{"compound": "orthorhombic Ca2Ir3Sn5", "space_group": "Cmc21, #36", "system": "Mössbauer hyperfine parameters of 119Sn", "method": "r2SCAN", "average Mössbauer isomer shift (IS) referenced to CaSnO3 or SnO2 [mm/s]": 1.78}
{"compound": "rhombohedral La3SnO6", "space_group": "R-3, #148", "system": "Mössbauer hyperfine parameters of 119Sn", "method": "r2SCAN", "average Mössbauer isomer shift (IS) referenced to CaSnO3 or SnO2 [mm/s]": 2.22}
{"compound": "hexagonal ScNi6Sn6", "space_group": "P6/mmm, #191", "system": "Mössbauer hyperfine parameters of 119Sn", "method": "r2SCAN", "average Mössbauer isomer shift (IS) referenced to CaSnO3 or SnO2 [mm/s]": 1.73}
{"compound": "rhombohedral Co3Sn2Se2", "space_group": "R-3m, #166", "system": "Mössbauer hyperfine parameters of 119Sn", "method": "r2SCAN", "average Mössbauer isomer shift (IS) referenced to CaSnO3 or SnO2 [mm/s]": 2.11}
{"compound": "monoclinic Ba2Sn2Ge", "space_group": "C2/m, #12", "system": "Mössbauer hyperfine parameters of 119Sn", "method": "r2SCAN", "average Mössbauer isomer shift (IS) referenced to CaSnO3 or SnO2 [mm/s]": 2.21}
{"compound": "DyV6Sn6", "space_group": "P6/mmm", "system": "119Sn Mössbauer spectrum", "method": "r2SCAN", "average Mössbauer isomer shift (IS) referenced to CaSnO3 or SnO2 [mm/s]": 1.79}
{"compound": "AgSn4(PO4)6", "space_group": "P-1", "system": "119Sn Mössbauer spectrum", "method": "r2SCAN", "average Mössbauer isomer shift (IS) referenced to CaSnO3 or SnO2 [mm/s]": -0.29}
{"compound": "tetragonal Sr2CuAu4Sn3", "space_group": "P-4m2, #115", "system": "Mössbauer hyperfine parameters of 119Sn", "method": "r2SCAN", "average Mössbauer isomer shift (IS) referenced to CaSnO3 or SnO2 [mm/s]": 1.85}